DFT results

Q: What does unimolecular rate theory on PBE0-D3(BJ) give for gaseous AlBr2Cl (10 Pa in 100 Pa of N2) (remark: the same calculation in ωB97M-V missed its lab check on main-group rates)?
A: The common logarithm of the upper bound to the total one-step unimolecular thermal decomposition rate in s⁻¹ at 100 °C is -41.4, the common logarithm of the upper bound to the total one-step unimolecular thermal decomposition rate in s⁻¹ at 200 °C is -29.9, the common logarithm of the upper bound to the total one-step unimolecular thermal decomposition rate in s⁻¹ at 300 °C is -22.6 and the common logarithm of the upper bound to the total one-step unimolecular thermal decomposition rate in s⁻¹ at 400 °C is -17.5.

Task: estimate the unimolecular rate theory on CCSD(T)//PBE0-D3(BJ) result for gaseous CH2CHCHCCCH2 (10 Pa in a N2 background of 100 Pa) (remark: the same calculation in ωB97M-V missed its lab check on main-group rates; faster routes may be missing).
Answer: common logarithm of the upper bound to the total one-step unimolecular thermal decomposition rate in s⁻¹ at 100 °C -34.3, common logarithm of the upper bound to the total one-step unimolecular thermal decomposition rate in s⁻¹ at 200 °C -23.9, common logarithm of the upper bound to the total one-step unimolecular thermal decomposition rate in s⁻¹ at 300 °C -16.8, common logarithm of the upper bound to the total one-step unimolecular thermal decomposition rate in s⁻¹ at 400 °C -11.7 and lower bound on the temperature at which the total one-step unimolecular decomposition rate reaches 0.01 s⁻¹ 725 °C

Task: estimate the unimolecular rate theory on ωB97M-V//PBE0-D3(BJ) result for gaseous CH3N(CH3)CH2CHCH2 (10 Pa in a N2 background of 100 Pa) (remark: this method missed its lab check on main-group rates; faster routes may be missing).
Answer: common logarithm of the upper bound to the total one-step unimolecular thermal decomposition rate in s⁻¹ at 100 °C -17.7, common logarithm of the upper bound to the total one-step unimolecular thermal decomposition rate in s⁻¹ at 200 °C -9.8, common logarithm of the upper bound to the total one-step unimolecular thermal decomposition rate in s⁻¹ at 300 °C -4.7, common logarithm of the upper bound to the total one-step unimolecular thermal decomposition rate in s⁻¹ at 400 °C -1.1 and lower bound on the temperature at which the total one-step unimolecular decomposition rate reaches 0.01 s⁻¹ 370 °C

Q: What does unimolecular rate theory on ωB97M(2)//PBE0-D3(BJ) give for gaseous TiCl4 (10 Pa in a N2 background of 100 Pa) (remark: the same calculation in ωB97M-V missed its lab check on main-group rates)?
A: The common logarithm of the upper bound to the total one-step unimolecular thermal decomposition rate in s⁻¹ at 100 °C is -35.6, the common logarithm of the upper bound to the total one-step unimolecular thermal decomposition rate in s⁻¹ at 200 °C is -24.8, the common logarithm of the upper bound to the total one-step unimolecular thermal decomposition rate in s⁻¹ at 300 °C is -17.9 and the common logarithm of the upper bound to the total one-step unimolecular thermal decomposition rate in s⁻¹ at 400 °C is -13.2.

Task: estimate the unimolecular rate theory on r2SCAN-D4//PBE0-D3(BJ) result for gaseous MoOBr4 (10 Pa in a N2 background of 100 Pa) (remark: the same calculation in ωB97M-V missed its lab check on main-group rates).
Answer: common logarithm of the upper bound to the total one-step unimolecular thermal decomposition rate in s⁻¹ at 100 °C -5.6, common logarithm of the upper bound to the total one-step unimolecular thermal decomposition rate in s⁻¹ at 200 °C -1.7, common logarithm of the upper bound to the total one-step unimolecular thermal decomposition rate in s⁻¹ at 300 °C 0.7, common logarithm of the upper bound to the total one-step unimolecular thermal decomposition rate in s⁻¹ at 400 °C 2.3 and lower bound on the temperature at which the total one-step unimolecular decomposition rate reaches 0.01 s⁻¹ 190 °C

Task: estimate the unimolecular rate theory on CCSD(T)//PBE0-D3(BJ) result for gaseous RuOF4 (10 Pa in a N2 background of 100 Pa) (remark: the same calculation in ωB97M-V missed its lab check on main-group rates).
Answer: common logarithm of the upper bound to the total one-step unimolecular thermal decomposition rate in s⁻¹ at 100 °C -21.9, common logarithm of the upper bound to the total one-step unimolecular thermal decomposition rate in s⁻¹ at 200 °C -14.0, common logarithm of the upper bound to the total one-step unimolecular thermal decomposition rate in s⁻¹ at 300 °C -9.0, common logarithm of the upper bound to the total one-step unimolecular thermal decomposition rate in s⁻¹ at 400 °C -5.7 and lower bound on the temperature at which the total one-step unimolecular decomposition rate reaches 0.01 s⁻¹ 565 °C

Q: What does unimolecular rate theory on r2SCAN-D4//PBE0-D3(BJ) give for gaseous TaF3 (10 Pa in a N2 background of 100 Pa) (remark: the same calculation in ωB97M-V missed its lab check on main-group rates; the fastest channel needs a change of spin, so may be far slower; a ground state's spin is unsure)?
A: The common logarithm of the upper bound to the total one-step unimolecular thermal decomposition rate in s⁻¹ at 100 °C is -71.3, the common logarithm of the upper bound to the total one-step unimolecular thermal decomposition rate in s⁻¹ at 200 °C is -53.4, the common logarithm of the upper bound to the total one-step unimolecular thermal decomposition rate in s⁻¹ at 300 °C is -41.8 and the common logarithm of the upper bound to the total one-step unimolecular thermal decomposition rate in s⁻¹ at 400 °C is -33.7.

Q: What does unimolecular rate theory on ωB97M(2)//PBE0-D3(BJ) give for gaseous Ru(CO)5 (10 Pa in a N2 background of 100 Pa) (remark: the same calculation in ωB97M-V missed its lab check on main-group rates)?
A: The common logarithm of the upper bound to the total one-step unimolecular thermal decomposition rate in s⁻¹ at 100 °C is -0.9, the common logarithm of the upper bound to the total one-step unimolecular thermal decomposition rate in s⁻¹ at 200 °C is 2.8, the common logarithm of the upper bound to the total one-step unimolecular thermal decomposition rate in s⁻¹ at 300 °C is 4.5, the common logarithm of the upper bound to the total one-step unimolecular thermal decomposition rate in s⁻¹ at 400 °C is 5.4 and the lower bound on the temperature at which the total one-step unimolecular decomposition rate reaches 0.01 s⁻¹ is 80 °C.

Task: estimate the unimolecular rate theory on CCSD(T)//PBE0-D3(BJ) result for gaseous MoOF4 (10 Pa in 100 Pa of N2) (remark: the same calculation in ωB97M-V missed its lab check on main-group rates).
Answer: common logarithm of the upper bound to the total one-step unimolecular thermal decomposition rate in s⁻¹ at 100 °C -40.1, common logarithm of the upper bound to the total one-step unimolecular thermal decomposition rate in s⁻¹ at 200 °C -27.8, common logarithm of the upper bound to the total one-step unimolecular thermal decomposition rate in s⁻¹ at 300 °C -19.9 and common logarithm of the upper bound to the total one-step unimolecular thermal decomposition rate in s⁻¹ at 400 °C -14.6

Q: What does unimolecular rate theory on r2SCAN-D4//PBE0-D3(BJ) give for gaseous CHCCHCCF2 (10 Pa in a N2 background of 100 Pa) (remark: the same calculation in ωB97M-V missed its lab check on main-group rates; faster routes may be missing)?
A: The common logarithm of the upper bound to the total one-step unimolecular thermal decomposition rate in s⁻¹ at 100 °C is -25.9, the common logarithm of the upper bound to the total one-step unimolecular thermal decomposition rate in s⁻¹ at 200 °C is -16.8, the common logarithm of the upper bound to the total one-step unimolecular thermal decomposition rate in s⁻¹ at 300 °C is -10.9, the common logarithm of the upper bound to the total one-step unimolecular thermal decomposition rate in s⁻¹ at 400 °C is -6.8 and the lower bound on the temperature at which the total one-step unimolecular decomposition rate reaches 0.01 s⁻¹ is 570 °C.

Q: What does unimolecular rate theory on PBE0-D3(BJ) give for gaseous NbBr3 (10 Pa in a N2 background of 100 Pa) (remark: the same calculation in ωB97M-V missed its lab check on main-group rates)?
A: The common logarithm of the upper bound to the total one-step unimolecular thermal decomposition rate in s⁻¹ at 100 °C is -35.1, the common logarithm of the upper bound to the total one-step unimolecular thermal decomposition rate in s⁻¹ at 200 °C is -25.0, the common logarithm of the upper bound to the total one-step unimolecular thermal decomposition rate in s⁻¹ at 300 °C is -18.6 and the common logarithm of the upper bound to the total one-step unimolecular thermal decomposition rate in s⁻¹ at 400 °C is -14.1.

Q: What does unimolecular rate theory on PBE0-D3(BJ) give for gaseous SiF2(CH3)2 (10 Pa in 100 Pa of N2) (remark: the same calculation in ωB97M-V missed its lab check on main-group rates; faster routes may be missing)?
A: The common logarithm of the upper bound to the total one-step unimolecular thermal decomposition rate in s⁻¹ at 100 °C is -36.3, the common logarithm of the upper bound to the total one-step unimolecular thermal decomposition rate in s⁻¹ at 200 °C is -24.8, the common logarithm of the upper bound to the total one-step unimolecular thermal decomposition rate in s⁻¹ at 300 °C is -17.2, the common logarithm of the upper bound to the total one-step unimolecular thermal decomposition rate in s⁻¹ at 400 °C is -11.9 and the lower bound on the temperature at which the total one-step unimolecular decomposition rate reaches 0.01 s⁻¹ is 725 °C.

Task: estimate the unimolecular rate theory on r2SCAN-D4//PBE0-D3(BJ) result for gaseous Rh(C2H4)2Cp (10 Pa in a N2 background of 100 Pa) (remark: the same calculation in ωB97M-V missed its lab check on main-group rates).
Answer: common logarithm of the upper bound to the total one-step unimolecular thermal decomposition rate in s⁻¹ at 100 °C -7.0, common logarithm of the upper bound to the total one-step unimolecular thermal decomposition rate in s⁻¹ at 200 °C -1.7, common logarithm of the upper bound to the total one-step unimolecular thermal decomposition rate in s⁻¹ at 300 °C 1.7, common logarithm of the upper bound to the total one-step unimolecular thermal decomposition rate in s⁻¹ at 400 °C 4.1 and lower bound on the temperature at which the total one-step unimolecular decomposition rate reaches 0.01 s⁻¹ 195 °C

Q: What does unimolecular rate theory on r2SCAN-D4//PBE0-D3(BJ) give for gaseous Mo(PhEt)2 (10 Pa in 100 Pa of N2, PhEt: ethylbenzene) (remark: the same calculation in ωB97M-V missed its lab check on main-group rates)?
A: The common logarithm of the upper bound to the total one-step unimolecular thermal decomposition rate in s⁻¹ at 100 °C is -19.8, the common logarithm of the upper bound to the total one-step unimolecular thermal decomposition rate in s⁻¹ at 200 °C is -11.4, the common logarithm of the upper bound to the total one-step unimolecular thermal decomposition rate in s⁻¹ at 300 °C is -5.9, the common logarithm of the upper bound to the total one-step unimolecular thermal decomposition rate in s⁻¹ at 400 °C is -2.1 and the lower bound on the temperature at which the total one-step unimolecular decomposition rate reaches 0.01 s⁻¹ is 405 °C.

Q: What does unimolecular rate theory on ωB97M(2)//PBE0-D3(BJ) give for gaseous Ir(CH2CHCH2)(CO)3 (10 Pa in 100 Pa of N2) (remark: the same calculation in ωB97M-V missed its lab check on main-group rates)?
A: The common logarithm of the upper bound to the total one-step unimolecular thermal decomposition rate in s⁻¹ at 100 °C is 4.7, the common logarithm of the upper bound to the total one-step unimolecular thermal decomposition rate in s⁻¹ at 200 °C is 5.9, the common logarithm of the upper bound to the total one-step unimolecular thermal decomposition rate in s⁻¹ at 300 °C is 6.4 and the common logarithm of the upper bound to the total one-step unimolecular thermal decomposition rate in s⁻¹ at 400 °C is 6.7.

Task: estimate the unimolecular rate theory on CCSD(T)//PBE0-D3(BJ) result for gaseous MoCp(CO)2(NO) (10 Pa in a N2 background of 100 Pa) (remark: the same calculation in ωB97M-V missed its lab check on main-group rates; a ground state's spin is unsure).
Answer: common logarithm of the upper bound to the total one-step unimolecular thermal decomposition rate in s⁻¹ at 100 °C -10.6, common logarithm of the upper bound to the total one-step unimolecular thermal decomposition rate in s⁻¹ at 200 °C -4.5, common logarithm of the upper bound to the total one-step unimolecular thermal decomposition rate in s⁻¹ at 300 °C -0.5, common logarithm of the upper bound to the total one-step unimolecular thermal decomposition rate in s⁻¹ at 400 °C 2.3 and lower bound on the temperature at which the total one-step unimolecular decomposition rate reaches 0.01 s⁻¹ 260 °C